YHf2Ta4N8 in P2/m, #10 by r2SCAN meta-GGA => ΔHf -1.50 eV per atom
La2MgO4 in Cmce, #64 by HSE06 hybrid DFT => theoretical Eg 4.85 eV
Cs2Zn3S4(001) surface in Ibam, #72 by r2SCAN meta-GGA => γ_surf 0.28 J/m2
MgZnBe2Se4 in Pc, #7 by r²SCAN+rVV10 => average volume per atom 20.4 Å³ per atom
Fe2Si4O11 in P-1 by r²SCAN+U+rVV10 => shear modulus of elasticity 33 GPa, Young modulus 84 GPa
In8CAs7S31F in P1, #1 by r²SCAN+rVV10 => ΔHf -0.33 eV per atom
Zr3Co4Ge2Si2 in Immm, #71 by r2SCAN meta-GGA => crystallographic density Dx 7.39 g/cm³, decomposition energy (negative if stable) -11 meV/atom, atomization energy per atom 5.55 eV per atom, Fermi-level density of states 0.41 per eV per atom
Ba7Ca16BeBr48 in Cm, #8 by r²SCAN0 => average volume per atom 36.6 Å³ per atom
TiSi2O6 in C2/c, #15 by r2SCAN meta-GGA => shear modulus of elasticity 71 GPa, Young modulus 177 GPa
LaPt2Si(114) surface in I41/amd, #141 by r2SCAN meta-GGA => work function φ 3.63 eV
Mg2SnSiP4 in I-4, #82 by r²SCAN+rVV10 => shear modulus of elasticity 33 GPa, Young modulus 85 GPa
ThRuGaH2 in P63/mmc, #194 by r2SCAN meta-GGA => shear modulus of elasticity 32 GPa, Young modulus 89 GPa
Mo4PdAuN2 in P-3m1, #164 by r2SCAN meta-GGA => bulk modulus B 263 GPa
Th(CO3)(OH)2 in P21, #4 by r²SCAN+rVV10 => bulk modulus B 67 GPa
Be4P2BrCl in I-42m, (001) surface by r²SCAN+rVV10 (remark: may be polar) => γ_surf 1.13 J/m2
Zn8Ge6IrNbO24 in P-1, #2 by r²SCANh => average volume per atom 9.5 Å³ per atom